Calculated properties

[PBE0-D3(BJ)/SMD//B3LYP-D4] aqueous oxidation of the Si-H bond of Si(CH3)3-H (a cluster model of hydrogen-rich SiC or SiCO) by H2O2, 3 additional explicit water molecules, 1 M etchant, single-step oxidation (remark: this method missed its lab check): ΔG(separated reactants → reactant complex) at 25 °C = 26.3 kJ/mol, ΔG(separated reactants → TS) at 25 °C with Si–O/H–O forming, Si–H/O–O breaking and 4 H transferring = 130.1 kJ/mol, Gibbs free energy change from the separated reactants to the product complex at 25 °C = -417.2 kJ/mol
[rev-vdW-DF2] Au3 supported on trimethylsilylated α-cristobalite SiO2(101) with OSiMe3 and OH surface densities of 2.4 and 2.4 nm⁻², respectively, most stable configuration found, no reaction with the surface (remark: the same calculation in r2SCAN+rVV10 missed its lab check; may include a change of the surface itself; an atom lies within the surface): energy per atom to break the cluster up completely into isolated adatoms on the surface = 1.18 eV, dissociation energy for loss of one atom as an isolated adatom = 0.78 eV, excess energy per atom relative to the bulk metal = 1.74 eV, binding energy per atom relative to free atoms (positive = bound) = 1.63 eV
[LDA on r²SCAN+rVV10 geometries] a shorted capacitor of polar (Pca21) Hf0.5Zr0.5O2 (111) between Ru(0001) electrodes, 6 cation planes thick, ordered alloy, hcp Ru strained to fit the film, abrupt single-domain model, polarization counted from cubic fluorite, with Hf in place of all the outermost cations at its top interface, polarized away from the top interface (remark: the same calculation in HSE06 missed its lab check): EC − EF at the interface that the polarisation points away from = 1.44 eV, conduction-band offset from the electrode Fermi level (P toward the interface) = 1.70 eV, Schottky barrier for holes ΦBp (P away from the contact) = 2.53 eV, EF − EV at the interface that the polarisation points towards = 2.27 eV
[PBEsol on HSE06 geometries] rutile SnO2 (space group P42/mnm), Cd on Sn's site, charge +1, spin 3/2, about C1 symmetry, nucleus: Sn with 6 O at 1.99 to 2.12 Å, 2.12 Å from the atom with the most spin (remark: another electronic state than HSE06's): net unpaired spin inside the atomic Voronoi polyhedron = -0.005 electrons
[PBEsol on rescaled r²SCAN geometries] Ru (space group #194), unsupported (11-20) film with a thickness of 0.68 nm, made, 5-atomic-layer slab, ordered H adsorption on the top side at a coverage of 5 × 10¹⁴ atoms/cm² (remark: functionals differ widely on its moments): max. site magnetic moment = 0.08 Bohr magnetons, lowest signed atom-resolved magnetic moment (positive along the largest moment) = -0.06 Bohr magnetons, signed sum of atomic magnetic moments in the 11-atom cell = 0.04 Bohr magnetons
[HISS] cubic ZnSe, Sn on the Zn site, μ_tot(q = +2) = 0 μB, μ_tot(q = +1) = 1 μB: offset ΔQ of the potential energy curve minima for charge states +2 and +1 = 3.09 amu^½ Å, peak atomic displacement for the +2/+1 charge-state pair = 0.14 angstrom
[harmonic transition-state theory on optB88-vdW//rev-vdW-DF2] reaction CH3* → CH2* + H* on Si-terminated NbSi2(10-12) precovered with 7.8 CH3 per nm², simulation cell of 1.53 nm² in the surface plane (remark: the same calculation in rev-vdW-DF2 missed its lab check on clean surfaces' barriers; the surface itself rearranges; the layer rearranges into a higher form than its reference, and a lower one may exist; may include a further rebuilding of the surface): log10 of the rate constant of the forward reaction in s⁻¹ at 200 °C = 6.7, log10 of the rate constant of the forward reaction in s⁻¹ at 300 °C = 7.8, log10 of the rate constant of the forward reaction in s⁻¹ at 400 °C = 8.5
[HISS] an N dangling bond (backed by three Ga) near the interface of Al2SiO5 on GaN(0001), 1.1 Å into the GaN from interface 2, the N face, (000-1), of GaN against Al2SiO5, total charge +1, reaction: among the atoms of N-H + H on an anion, a step that breaks N-H and O-H and forms N-H and O-H (remark: one path at one site in one model; a more direct path may be much lower; more than one step, with one saddle converged; not checked against measurements): ETS relative to isolated DB⁰ + H2(g) + h⁺ at the GaN VBM = -2.78 eV
[HSE06] amorphous gallium-zinc oxide (1:2 Ga:Zn), O vacancy holding one H (charge 0; as H on metal; the missing O was bonded to 1 Ga and 2 Zn; nearest metals Zn at 1.2 Å, Ga at 1.7 Å, Zn at 2.5 Å, Zn at 3.3 Å and Ga at 3.4 Å) (remark: not checked against measurements; a learned potential made the glass; it may ionize in a larger cell): energy of charge state q minus the mean energy of states q−1 and q+1 (q is never stable when positive) = 0.89 eV
[ωB97M-V//r²SCAN+rVV10] hydroxylated m-HfO2(-111) (2.3 terminal OH, 2.3 bridging OH and 2.3 H2O per nm²), reaction O-H* + SiH3(NiPr2) → O-SiH3* + HNiPr2 (first ligand exchange), 1.31 nm² slab cell (remark: not checked against measurements): energy of adsorption before reaction, with negative values for bound states = -0.80 eV, reaction energy after desorption of the gaseous product, relative to the separated reactants = -0.21 eV, energy of the separated products relative to the separated reactants, at the best site found = -0.98 eV
[rev-vdW-DF2] amorphous InGaZnO4 with 6.9 OH per nm², band of the Ga-O stretch of OH bonded to Ga (one mode per cell) at the reacting site after the step O-AlCl2* + H2O → O-AlCl(OH)* + HCl (earlier: AlCl3 monomer binds at O-H and loses Cl as HCl), 1.2 nm² cell (remark: such values missed their lab check in r2SCAN+rVV10; one small patch, and a learned potential made the glass; the product may have lower forms): harmonic normal-mode frequency = 575 cm^-1
[rev-vdW-DF2//r²SCAN+rVV10] otherwise hydrogen-terminated Si(001) 2x1 surface with rebonded SB-type steps, reaction CH3* + H* → CH4(g) (recombinative desorption) at two neighbouring rebonded atoms at a step's foot (Si-CH3 and Ge-H), 4.73 nm² slab cell (remark: r2SCAN+rVV10 missed its lab check on barriers; a state with two lone dangling bonds may have a lower, spin-polarized form): Ea = 2.49 eV, Eb,rev referenced to the adsorbed products = 0.93 eV